SevenNet-0 (machine-learned potential) gives rutile SnO2 [P42/mnm] (+1.5% uniaxial strain along [001]) an elastic strain energy of 2.102 meV atom⁻¹ and an applied uniaxial stress (σ > 0 for tension) of 3.560 GPa. SevenNet-l3i5 (machine-learned potential) gives Cr2PI [Pmn21] (+2% uniaxial strain along [001]) (remark: doubtful) an elastic strain energy of 3.020 meV atom⁻¹ and an applied uniaxial stress (σ > 0 for tension) of 2.600 GPa. r²SCAN+rVV10 predicts that Ga3PSb2 [Imm2] (-2.4% biaxial strain in the (010) plane) has an elastic strain energy of 13.70 meV atom⁻¹ and an average in-plane stress (σxx + σyy)/2 (tensile > 0) of -3.560 GPa. SevenNet-0+D3(BJ) (machine-learned potential) gives hafnium zirconium titanium sulfide (Hf2ZrTiS8) [P2/m] (-1% biaxial strain in the (001) plane) an elastic strain energy of 2.078 meV atom⁻¹ and an average in-plane stress (σxx + σyy)/2 (tensile > 0) of -1.591 GPa. MACE-MPA-0 (machine-learned potential) predicts that manganese carbide (Mn5C2) [C2/c] (-1.5% biaxial strain in the (001) plane) has an elastic strain energy of 4.562 meV atom⁻¹ and an average in-plane stress (σxx + σyy)/2 (tensile > 0) of -5.472 GPa. PET-OMAD-S (machine-learned potential) predicts that the Al-Cu compound AlCu [R-3m] (+1.5% uniaxial strain along [0001], other dimensions held) has an elastic strain energy of 2.779 meV atom⁻¹ and an applied uniaxial stress (σ > 0 for tension) of 4.140 GPa. RPBE predicts that Ca3CTe [Pm-3m] (-0.75% uniaxial strain along [001]) has an elastic strain energy of 0.429 meV atom⁻¹ and an applied uniaxial stress (σ > 0 for tension) of -0.701 GPa. r2SCAN gives HgZn2SeTe2 [P3m1] (+3% biaxial strain in the (10-10) plane) an elastic strain energy of 13.40 meV atom⁻¹ and an average in-plane stress (σxx + σyy)/2 (tensile > 0) of 2.424 GPa. SevenNet-l3i5 (machine-learned potential) predicts that titanium tantalum carbide (TiTaC2) [R-3m] (+3.6% shear strain between [11-20] and [0001]) has an elastic strain energy of 8.673 meV atom⁻¹ and a tangential stress of 7.196 GPa. r2SCAN gives SiGe2N4 [P21/m] (+0.5% biaxial strain in the (001) plane) an elastic strain energy of 0.634 meV atom⁻¹ and an average in-plane stress (σxx + σyy)/2 (tensile > 0) of 2.045 GPa. PBEsol predicts that beta-quartz SiO2 (-0.75% uniaxial strain along [1-100]) has an elastic strain energy of 0.339 meV atom⁻¹ and an applied uniaxial stress (σ > 0 for tension) of -0.914 GPa. PET-OMat-S (machine-learned potential) gives the Ti-Ta-Ir-Co compound TiTa2IrCo8 [Cm] (-1% biaxial strain in the (001) plane) an elastic strain energy of 3.814 meV atom⁻¹ and an average in-plane stress (σxx + σyy)/2 (tensile > 0) of -5.189 GPa. SevenNet-l3i5 (machine-learned potential) predicts that W3MoGeSi7 [Cm] (+3.6% biaxial strain in the (001) plane, other dimensions held) has an elastic strain energy of 49.09 meV atom⁻¹ and an average in-plane stress (σxx + σyy)/2 (tensile > 0) of 14.24 GPa. EAM (force field) gives Ta2WMo2 [Fmmm] (+3% biaxial strain in the (001) plane) an elastic strain energy of 34.03 meV atom⁻¹ and an average in-plane stress (σxx + σyy)/2 (tensile > 0) of 10.41 GPa. SevenNet-0 (machine-learned potential) predicts that hafnium niobium nitride (HfNbN2) [P-6m2] (+2% uniaxial strain along [11-20]) has an elastic strain energy of 2.810 meV atom⁻¹ and an applied uniaxial stress (σ > 0 for tension) of 4.094 GPa. PET-OMat-S (machine-learned potential) gives the Fe-Cd-Sn compound Fe3CdSn [R3m] (+0.75% biaxial strain in the (0001) plane) an elastic strain energy of 1.086 meV atom⁻¹ and an average in-plane stress (σxx + σyy)/2 (tensile > 0) of 1.448 GPa.